Computed values

Task: estimate the transition-state theory on HSE06-D3(BJ)//r2SCAN+rVV10 result for the etch step (*O)3Si(OH) + HF(g) + NH3(g) → (*O)2SiF(OH) + *OH + NH3(g) (HF breaking the Si-O back bond, with NH3 as the proton's relay) on α-SiO2 (quartz) (10-10) with 7.6 vicinal Si–OH per nm² (1.31 nm² surface cell) (remark: r2SCAN+rVV10 missed its lab check on barriers; a higher saddle may lie on the way; a proton is already shared or passed in the adsorbed state; the products lie above the transition state).
Answer: log10(k/s⁻¹) for barrier crossing from the adsorbed state at 25 °C -19.4, log10(k/s⁻¹) for barrier crossing from the adsorbed state at 250 °C -5.4 and log10(k/s⁻¹) for barrier crossing from the adsorbed state at 600 °C 2.1

Task: estimate the transition-state theory on HSE06-D3(BJ)//r2SCAN+rVV10 with a ωB97M-V cluster correction result for the reaction N-AlMe(NH2)* + NH3 → N-Al(NH2)2* + CH4 (co-reactant's ligand exchange; following N-H* + AlMe3 → N-AlMe2* + CH4 and then N-AlMe2* + NH3 → N-AlMe(NH2)* + CH4; the grafted Al is bonded to one N and two NH2 of the surface) on β-Si3N4(0001) (NH2: 6.0/nm², NH: 6.0/nm²) (1.50 nm² supercell) (remark: r2SCAN+rVV10 missed its lab check on barriers).
Answer: log10(k/s⁻¹) from the adsorbed state at 300 °C -3.2 and log10(k/s⁻¹) from the adsorbed state at 400 °C -1.0

Task: estimate the transition-state theory on HSE06-D3(BJ)//r2SCAN+rVV10 with a ωB97M-V cluster correction result for the reaction Si-H* + AlCl3 → Si-Cl* + AlHCl2 (ligand's swap with surface hydrogen) on 2×1-reconstructed Si(100) surface with each dimer atom capped by a single hydrogen atom (1.18 nm² supercell) (remark: not checked against measurements; the products lie above the transition state).
Answer: log10(k/s⁻¹) from the adsorbed state at 300 °C 4.5 and log10(k/s⁻¹) from the adsorbed state at 400 °C 5.6

Q: What does transition-state theory on rev-vdW-DF2//r2SCAN+rVV10 give for the reaction Sb(CH3)3(g) → Sb(CH3)2* + CH3* (dissociative adsorption; Sb(CH3)2 goes to the Ge adatom and CH3 to the Ge rest atom) at an adatom and the nearest rest atom (bare Ge and bare Ge) on clean Ge(111)-2×2 with adatoms (1.66 nm² cell) (remark: r2SCAN+rVV10 missed its lab check on barriers; a higher saddle may lie on the way; a spin crossing wasn't calculated; its electronic state is in doubt)?
A: The log10(k/s⁻¹) from the adsorbed state at 300 °C is 2.1, the log10(k/s⁻¹) from the adsorbed state at 400 °C is 3.7 and the log10(k/s⁻¹) from the adsorbed state at 500 °C is 4.9.